Calculated properties

Q: What does r2SCAN+rVV10 give for the (101) face of tetragonal Ga2MgTe4 in #82 (remark: may be polar)?
A: The surface energy is 0.5 J/m².

Task: estimate the r2SCAN result for the (010) surface of Ho2Pt2Cd3 in Cmmm.
Answer: surface energy 0.9 J/m²

Q: What does r2SCAN give for the (110) surface of chalcopyrite CuInS2 in I-42d?
A: The surface energy is 0.5 J/m².

Q: What does r2SCAN give for the (110) face of antiperovskite Ho3InN?
A: The surface energy is 1.5 J/m².

Task: estimate the r2SCAN result for the (130) face of orthorhombic CSnZr3 in #63.
Answer: surface energy 1.6 J/m²

Task: estimate the r2SCAN+rVV10 result for the (001) face of orthorhombic GaSbSe3 in #62.
Answer: surface energy 0.2 J/m²

Q: What does r2SCAN give for the (120) face of monoclinic AlCs3O3 in #14?
A: The surface energy is 0.3 J/m².

Q: What does r2SCAN give for the (10-11) surface of CaGa2Sb2O7 in R32?
A: The surface energy is 0.8 J/m².

Task: estimate the r2SCAN result for the (211) face of cubic B12CaNd in #225.
Answer: surface energy 2.3 J/m²

Q: What does r2SCAN+rVV10 give for the (10-12) face of trigonal Ag6CaGe2 in #164?
A: The surface energy is 1.1 J/m².

Task: estimate the r2SCAN+U result for the (001) face of monoclinic Ni4O12Sb2Zn3 in #15 (differently terminated) (remark: may be polar).
Answer: surface energy 1.4 J/m²

Q: What does r2SCAN give for the (011) face of orthorhombic C2ReY2 in #62?
A: The surface energy is 1.8 J/m².

Q: What does r2SCAN+rVV10 give for the (10-10) face of trigonal ordered Mg0.2Zn0.8Se in #156?
A: The surface energy is 0.5 J/m².

Task: estimate the r2SCAN result for the (1-10) face of triclinic Re2V13 in #2.
Answer: surface energy 2.9 J/m²

Q: What does r2SCAN+rVV10 give for the (021) face of monoclinic In2Se3 in #9?
A: The surface energy is 0.6 J/m².

Task: estimate the r2SCAN+rVV10 result for the (101) surface of Th2Hg in I4/mcm.
Answer: surface energy 1.4 J/m²